Computed values

Crystal & System & Theory & Remark & Initial-state O 1s binding-energy shift (relative to its element's mean in the defect-free film) [eV] & Initial-state O 1s binding-energy shift (relative to the same atom without the defect) [eV] \\
\hline
InGaZnO$_{4}$ in a low-density amorphous state at 5.53 g/cm³ & O atom (bonded to 3 In, 1 Ga and 1 Zn; to 2 In, 1 Ga and 1 Zn without the defect; 3.81 Å from the defect) at interstitial H (charge +1; as a hydroxyl; nearest metals Zn at 2.3 Å, Ga at 2.5 Å, In at 2.6 Å, Zn at 2.8 Å and In at 2.9 Å) & r²SCAN & not checked against measurements; a learned potential made the glass; without the cell's charged background, about 0.2 eV higher per unit of positive charge; with the core hole its sign may differ & 0.57 & 0.60 \\
amorphous In-Zn oxide (In:Zn = 1:1) & O atom (bonded to 4 Zn; 3.67 Å from the defect) at an O vacancy (charge +2; the missing O was bonded to 3 In and 1 Zn; nearest metals Zn at 2.1 Å, In at 2.4 Å, In at 2.6 Å, In at 2.7 Å and Zn at 2.8 Å) & r²SCAN & not checked against measurements; a learned potential made the glass; without the cell's charged background, about 0.2 eV higher per unit of positive charge; with the core hole its sign may differ & -0.33 & -0.05 \\
amorphous indium zinc oxide with an atomic In:Zn ratio of 2:1 & O atom (bonded to 3 Zn; to 1 In and 3 Zn without the defect; 1.92 Å from the defect) at interstitial H (charge -1; as a hydroxyl; nearest metals Zn at 2.2 Å, In at 2.6 Å, Zn at 2.9 Å, In at 3.1 Å and In at 3.1 Å) & r²SCAN & not checked against measurements; a learned potential made the glass; the structure isn't a minimum in HSE06; it may ionize in a larger cell; metals trap two of the electrons, and in HSE06 such forms are almost never as stable as charge +1; includes a lasting rearrangement of the glass; without the cell's charged background, about 0.2 eV higher per unit of positive charge; with the core hole its sign may differ & -0.28 & -0.53 \\
amorphous In-Ga-Zn-O (In:Ga:Zn = 1:2:1) & O atom (bonded to 2 Ga and 1 Zn; 3.55 Å from the defect) at an O vacancy (charge +2; the missing O was bonded to 1 In and 2 Ga; nearest metals Ga at 2.0 Å, In at 2.4 Å, Ga at 2.6 Å, Zn at 2.6 Å and In at 3.2 Å) & r²SCAN & not checked against measurements; a learned potential made the glass; includes a lasting rearrangement of the glass; without the cell's charged background, about 0.2 eV higher per unit of positive charge; with the core hole its sign may differ & 0.17 & 0.05 \\